{"compound": "disordered RuO2 adlayer on Ru(0001) with surface OH coverage of 3.8 per nm² (model of native RuOx on Ru)", "system": "reaction [C5H5N]* + Ru(tmm)(CO)3 → [C5H5N]Ru(tmm)(CO)2* + CO (Ru(tmm)(CO)3 = tricarbonyl(trimethylenemethane)ruthenium) at a full inhibitor layer of pyridine (bound by pyridine → pyridine*; 1.9 per nm²), less one molecule per cell,, A = 1.57 nm² per cell", "method": "optB88-vdW//r²SCAN+rVV10", "remark": "not checked against measurements; from a constrained structure, not a true saddle; its electronic state is in doubt; one patch of a glass that a learned potential made; other bonds change too", "apparent barrier (transition state vs. separated reactants) [eV]": 1.50}
{"compound": "bare Cu(111) slab", "system": "reaction [C8H17O3P]H* + RuO4 → [C8H17O3P]ORuO2(OH)* at a full inhibitor layer of octylphosphonic acid (bound by OctPO3H2 → PC8H18O3* + ½ H2; 5.4 per nm²), A = 1.48 nm² per cell", "method": "r²SCAN+rVV10", "remark": "not checked against measurements", "apparent barrier (transition state vs. separated reactants) [eV]": 0.63, "activation energy from the adsorbed state [eV]": 1.13, "reaction energy to the adsorbed products, relative to the separated reactants [eV]": -1.24}
{"compound": "bare Pt(111)", "system": "reaction Ru(acac)3 → Ru(acac)2* + acac* (Ru(acac)3 = tris(acetylacetonato)ruthenium), 1.67 nm² cell", "method": "optB88-vdW//r²SCAN+rVV10", "remark": "r2SCAN+rVV10 missed its lab check on barriers; a higher saddle may lie on the way; its electronic state is in doubt; the saddle may be that of another motion", "apparent barrier (transition state vs. separated reactants) [eV]": -1.46}
{"compound": "amorphous HfO2 with adsorbed O-Co(C5H5)* (OH density 6.7 per nm²) from the reaction of cobaltocene (CoCp2) with O-H* that releases cyclopentadiene", "system": "reaction Co(C5H5)* + H2 → CoH* + CpH, A = 1.19 nm² per cell", "method": "optB88-vdW//r²SCAN+rVV10", "remark": "not checked against measurements; a spin crossing wasn't calculated; its electronic state is in doubt; one patch of a glass that a learned potential made; the precursor's own reaction is doubtful; the reference surface relaxed to a lower form", "apparent barrier (transition state vs. separated reactants) [eV]": 1.22}
{"compound": "amorphous MoO3 surface bearing 4.1 OH groups per square nanometer, a model of the native oxide on Mo metal", "system": "reaction O-H* + Ru(tmm)(CO)3 → O-Ru(CO)3(tmm·H)* (Ru(tmm)(CO)3 = tricarbonyl(trimethylenemethane)ruthenium) at a full inhibitor layer of bis(dimethylamino)dimethylsilane (bound by SiMe2(NMe2)2 + H* → SiC4H12N* + C2H7N; 2.0 per nm²), less one molecule per cell,, A = 1.46 nm² per cell", "method": "optB88-vdW//r²SCAN+rVV10", "remark": "not checked against measurements; an unconfirmed saddle; one patch of a glass that a learned potential made", "apparent barrier (transition state vs. separated reactants) [eV]": 0.26, "activation energy from the adsorbed state [eV]": 1.41, "change in transition-state energy on inhibition, inhibited minus uninhibited, most favourable site on each surface [eV]": 0.26}
{"compound": "bare Ru(0001) slab", "system": "reaction Co(CO)3(NO) → Co(CO)3* + NO* at a full inhibitor layer of (dimethylamino)trimethylsilane (bound by SiMe3(NMe2) → SiC5H14N* + ½ H2; 1.9 per nm²), A = 1.57 nm² per cell", "method": "rev-vdW-DF2//r²SCAN+rVV10", "remark": "not checked against measurements; from a constrained structure, not a true saddle; the inhibitors move aside, over an unknown barrier; the top may be a constrained point on the way into the layer", "apparent barrier (transition state vs. separated reactants) [eV]": 0.56, "change in transition-state energy on inhibition, inhibited minus uninhibited, most favourable site on each surface [eV]": 3.67}
{"compound": "OH-terminated hexagonal La2O3(0001) at a coverage of 10.0 OH nm⁻²", "system": "reaction O-H* + MoCl5 → O-MoCl4* + HCl at a full inhibitor layer of aniline (bound by aniline + OH* → C6H6N* + H2O; 3.3 per nm²), A = 1.20 nm² per cell", "method": "rev-vdW-DF2//r²SCAN+rVV10", "remark": "not checked against measurements; a surface atom is drawn up, over an unknown barrier; from a constrained structure, not a true saddle; the reference layer relaxed to a lower form; the slab has a lower form; the surface has many forms, and lower ones may exist; the true top may be higher", "apparent barrier (transition state vs. separated reactants) [eV]": 0.34, "change in transition-state energy on inhibition, inhibited minus uninhibited, most favourable site on each surface [eV]": 3.63}
{"compound": "native cobalt oxide, modelled as wurtzite CoO(0001) with 5.7 bridging OH/nm²", "system": "reaction O-H* + MoO2Cl2 → O-MoO2Cl* + HCl at a full inhibitor layer of aniline (bound by aniline + OH* → C6H6N* + H2O; 3.6 per nm²), less one molecule per cell,, A = 1.40 nm² per cell", "method": "rev-vdW-DF2//r²SCAN+rVV10", "remark": "not checked against measurements; the reference layer relaxed to a lower form; this method nearly closes the oxide's gap", "apparent barrier (transition state vs. separated reactants) [eV]": -0.74, "activation energy from the adsorbed state [eV]": 1.26, "change in transition-state energy on inhibition, inhibited minus uninhibited, most favourable site on each surface [eV]": 0.52, "reaction energy to the adsorbed products, relative to the separated reactants [eV]": -0.95, "E(separated products) − E(separated reactants) [eV]": -0.50}